Calculated properties

When Si–O bond hydrolysis of the low-k SiCOH model cluster Si(CH₃)₃-OSiH₃ in liquid water (3 further explicit waters, in pure water, direct path with no adduct) is calculated with r2SCAN-D4/SMD//B3LYP-D4 (remark: this method missed its lab check), the ΔGRC relative to isolated reactants (T = 25 °C) is 20.2 kJ mol⁻¹, the Gibbs free energy of the transition state (Si–O formation, Si–O cleavage and 4 H transfers) relative to the separated reactants at 25 °C is 139.8 kJ mol⁻¹ and the G_rel of the product complex (25 °C, reference: infinitely separated reactants) is 27.2 kJ mol⁻¹. We ran r2SCAN+rVV10//rev-vdW-DF2 on the reaction BHN(C(CH3)(NCH(CH3)2))(CH(CH3)2)* → iPr-amd* + BH* on Cu(111) (iPr-amd: N,N'-diisopropylacetamidinate) (remark: the same calculation in rev-vdW-DF2 missed its lab check) and found that its energy barrier for the surface reaction from the adsorbed initial state is 1.32 eV. We ran PBEsol + Boltzmann transport with a constant mean free path on cubic ZrH₂ (r2SCAN structure) (remark: the same calculation in r2SCAN missed its lab check; the lattice has imaginary phonons at 295 K in one or more functionals) and found that its apparent Hall density at T = 295 K based on the magnitude of the average RH is 4.87 ×10²² cm⁻³ and its Hall mobility at 295 K normalized to a 1 nm mean free path is 0.966 cm2/V·s. When the point defect Auᵢ in beta-Si₃N₄ [P6₃/m] (net spin 1 μB at charge 0 and 0 μB at charge -1) is calculated with HISS (remark: such values missed their lab check), the emission FWHM at 0 K for electron capture in charge state 0 is 0.62 eV and the spectral width of the emission at T = 0 K (h⁺ capture, initial q = -1) is 0.61 eV. We ran PBE0-D3(BJ) on r2SCAN+rVV10 geometries on the reaction Ge-S + H2O → Ge-OH + H-S of one molecule with one Ge-S bond in a-GeS₂ (at one 2.14 Å bond picked for a low transition state and for a low product, with the attacked Ge bonded to 3 S, and the leaving S to 2 Ge at an angle of 100° to the bond) (remark: barely checked against measurements; a learned potential made the glass; probably about 0.2 eV too low, to judge by coupled cluster on molecules; the attacked bond doesn't fully break) and found that its energy of the transition state with respect to the separated reactants (free molecule and glass) is -0.06 eV and its activation energy relative to the molecule's lowest-energy state next to the bond is 1.35 eV. When the reaction Si-N + NH3 → Si-NH2 + H-N of one molecule with one Si-N bond in a-SiOCN containing 11 at.% H (Si₄₀O₄₀N₁₈C₁₀H₁₄ cell) (at one 1.77 Å bond picked as typical, with the attacked Si bonded to 1 O and 3 N, and the leaving N to 3 Si at angles of 119° and 122° to the bond, with the molecule beside it, before it reacts) is calculated with r2SCAN+rVV10 (remark: the glass is a bond-switching model), the d(Si–N) between the attacked and leaving atoms is 1.77 angstrom, the r(Si_attacked–N_molecule) is 5.39 angstrom, the separation of the migrating hydrogen from the molecule-derived nitrogen is 1.02 angstrom and the r(leaving N···transferred H) is 6.28 angstrom. When hydrogen interstitial near the heterointerface of an amorphous Al₂O₃ film on amorphous InGa₃Zn₂O₈ (3.0 Å into the amorphous InGa3Zn2O8 from interface 2, bonded to 1 O at charge +1, bonded to 1 Ga + 1 In at charge -1, Fermi level at the VBM of amorphous InGa3Zn2O8, against H2 molecules) is calculated with HISS (remark: one site in one model; not checked against measurements), the formation energy (q = 0) is 4.03 eV. When gaseous B(SiH3)Cl2 (name: dichloro(silyl)borane) is calculated with ωB97M-V//ωB97X-D3(BJ), the energy of the relaxed cation relative to the cation at the neutral geometry is -0.84 eV and the ΔE for anion relaxation from the neutral equilibrium structure is -0.35 eV. When the gas-phase reaction Hf(MeCp)2(CH3)2 + cyclo[OSiH2OSiH2OSiH2] → Hf(OSiH2OSiH2OSiH2CH3)(MeCp)2(CH3) (second reactant: a molecular model of a siloxane ring of three Si; surface modeled: silica) is calculated with ωB97M-V//ωB97X-D3(BJ) (remark: not checked against measurements), the heat of reaction ΔH at 298 K is -112.6 kJ mol⁻¹, the reaction Gibbs free energy (T = 100 °C, p = 1 bar) is -52.3 kJ mol⁻¹, the reaction Gibbs free energy (T = 200 °C, p = 1 bar) is -34.4 kJ mol⁻¹, the reaction Gibbs free energy (T = 300 °C, p = 1 bar) is -16.4 kJ mol⁻¹ and the reaction Gibbs free energy (T = 400 °C, p = 1 bar) is 1.6 kJ mol⁻¹. We ran RPBE//r2SCAN+rVV10 on the ligand transfer O* + SF4 → O-SF3* + F*, which hands F to a top Zr atom (originally bonded to 6 O) on clean m-ZrO₂(1̄11) (1.33 nm² cell) (remark: not checked against measurements) and found that its ΔE_ads before reaction (negative if bound) is 0.12 eV, its energy of the product relative to the separated reactants is -0.80 eV and its reaction energy from the separated reactants to the product, at the best site found is -0.82 eV. When an unsupported (110) film with a thickness of 4 nm, made of cubic RhAl [Pm3̄m] (19 atomic layers) is calculated with PBEsol + non-self-consistent spin-orbit coupling on rescaled r2SCAN geometries, the density of states at the Fermi level is 0.255 states/(eV atom). We ran PBE0-D3(BJ) on gaseous SbH2Cl and found that its r(Sb-H) between the central atom and the ligand is 1.713 angstrom, its r(Sb-Cl) between the central atom and the ligand is 2.357 angstrom, its intrinsic atomic orbital (IAO) charge of the central Sb atom is 0.58 e and its Bader charge of the central Sb atom is 1.20 e. We ran r2SCAN molecular dynamics on the recoil ejection of Cl from the surface of Si(100)-(2×1), with one H on each dimer atom, then modified (added HCl: 3.4 per nm²) (kick along the outward normal to the Cl atom, which has 1 Cl-Si bond to the surface and is outermost, 1.18 nm² cell at 0 K, one trajectory after a recoil of 4.685 eV) and found that its maximum force opposing ejection of the Cl atom is 2.78 eV/Å, its vertical distance risen by Cl at the point of strongest force is 1.98 angstrom, its ejection angle from the surface normal as the Cl₃Si clears the surface is 37 degrees, its lateral kinetic energy of Cl₃Si as it clears the surface is 0.10 eV, its kinetic energy of Cl₃Si in its center-of-mass frame as it clears the surface is 0.58 eV and its lattice kinetic energy as the departing Cl₃Si clears the slab is 0.35 eV. We ran ωB97M-V//ωB97X-D3(BJ) on the gas-phase ion-pair formation e⁻ + SiMe2Cl2 → SiMe2Cl⁺ + Cl⁻ + e⁻ (remark: not checked against measurements) and found that its thermochemical onset at 0 K is 8.01 eV. When the reaction CH2CH* → CH2C* + H* on Ni-terminated δ-Ni2Si(100) (axes b < a < c) is calculated with harmonic transition-state theory on RPBE//rev-vdW-DF2, the base-10 logarithm of the forward reaction rate constant in s⁻¹ at 200 °C is 4.2, the base-10 logarithm of the forward reaction rate constant in s⁻¹ at 300 °C is 5.9, the base-10 logarithm of the forward reaction rate constant in s⁻¹ at 400 °C is 7.0 and the log10 of the reverse rate constant in s⁻¹ at 300 °C, per site at unit coverages is 7.8. When hexafluorobutadiene adsorbed on AlN(0001), with NH2 on three in four of the top Al atoms and NH3 on the rest (coverage 1.00 per nm², intact) is calculated with ωB97M-V//r2SCAN+rVV10 (remark: not checked against measurements; the slab has an unscreened polarization field; at best metastable, as a reacted form is lower in r2SCAN+rVV10), the adsorbate binding energy Eb (more negative = stronger binding) is -0.48 eV. We ran rev-vdW-DF2 on an ordered monolayer of the carboxylic acid C12H24O2 (R-COOH → RCOO* + H*, R = undecyl, H* on a surface anion) on clean monoclinic WO₃(001) (1.84 molecules per nm², 1 per cell) (remark: this kind of calculation missed its lab check; such changes were mostly too negative; protons moved, so the layer isn't quite the equation's product) and found that its coating-induced vacuum level shift without band bending is -1.28 eV. We ran r2SCAN on the point defect Si_In in bixbyite In₂O₃ [Ia3̄] (S6-symmetric In site, charge +1) and found that its Si off-centering distance d_off is 0.00 angstrom. When the etch step (*O)2SiF2 + H2O(g) → (*O)SiF2(OH) + *OH (H2O breaking the Si-O back bond) on silanol-terminated alpha-quartz SiO₂ (0001) surface, 9.7 OH nm⁻², all geminal (1.44 nm² cell) is calculated with RPBE//r2SCAN+rVV10 (remark: not checked against measurements), the ΔE_ads before reaction (negative if bound) is -0.36 eV and the energy of the product relative to the separated reactants is 0.24 eV. When RuO(acac) adsorbed on Ru(0001) (acac: acetylacetonate) is calculated with rev-vdW-DF2, the net adsorbate charge (Bader partitioning of the electron density) is -0.93 e, the change in work function due to adsorption of one adsorbate per 1.02 nm² is -1.00 eV and the highest harmonic vibrational frequency of the adsorbate is 3049 cm⁻¹. We ran r2SCAN+rVV10 on one Ir adatom on free-standing graphene with a ring vacancy, i.e. six atoms of one hexagon missing (remark: not checked against measurements; the atom falls into the opening, which then holds it; leaving the opening costs more) and found that its out-of-plane migration barrier through the layer from the landing site is 0.00 eV. We ran optB88-vdW//rev-vdW-DF2 on the rearrangement of surface-bound C6 from its cyclic to its open-chain isomer on the Si-terminated (101̄2) facet of NbSi₂ (chain-C6: a chain of bare carbon atoms, ring-C6: a ring of bare carbon atoms) (remark: the same calculation in rev-vdW-DF2 missed its lab check; the surface itself rearranges) and found that its energy barrier for the surface reaction from the adsorbed initial state is 0.50 eV. When the Σ7 (321)[-111] symmetric tilt grain boundary in fcc Ir is calculated with r2SCAN, the nearest-neighbor Ir-Ir distance (shortest) is 2.52 angstrom. When the reaction Si-N + NH3 → Si-NH2 + H-N of one molecule with one Si-N bond in silicon-rich hydrogenated amorphous silicon nitride (SiN:H) with 13% H (modelled as Si52N56H16) (at one 1.78 Å bond picked for a low transition state, with the attacked Si bonded to 3 N and 1 Si, and the leaving N to 3 Si at angles of 103° and 113° to the bond, with the molecule beside it, before it reacts) is calculated with r2SCAN+rVV10 (remark: the glass is a bond-switching model), the d(Si–N) between the attacked and leaving atoms is 1.86 angstrom, the r(Si_attacked–N_molecule) is 1.99 angstrom, the separation of the migrating hydrogen from the molecule-derived nitrogen is 1.03 angstrom and the r(leaving N···transferred H) is 2.54 angstrom.